First-principles data

| formula | symmetry | theory | calculated band-gap energy [eV] |
|---|---|---|---|
| InSnI₃ | Pnma, orthorhombic | HSE | 2.34 |